formula	method	remark	ΔE‡_fwd relative to the local minimum adjoining the TS on the reactant side [eV]	transition-state energy relative to the local minimum just after it on the reaction path [eV]
reaction SiFN(CH3)2* → N(CH3)2* + SiF* on C54-TiSi2(131)	non-spin-polarized r2SCAN+rVV10//rev-vdW-DF2 in VASP	the same calculation in rev-vdW-DF2 missed its lab check; these minima needn't be the lowest	0.405	0.039
CH2N(ads) → HCN(ads) + H(ads) on NiSi(010)	non-spin-polarized r2SCAN+rVV10//rev-vdW-DF2 in VASP	the same calculation in rev-vdW-DF2 missed its lab check; these minima needn't be the lowest	0.138	0.260